Q: What does sX-LDA give for Zn₂Cd₃HgS₄Se₂ in P1, no. 1 (remark: doubtful: it includes the strain energy of another functional's geometry)?
A: The alloy formation enthalpy from the P1 parent compounds Cd₃Hg₃S₄Se₂ and Zn₃Cd₃S₄Se₂ is -3.683 meV per atom.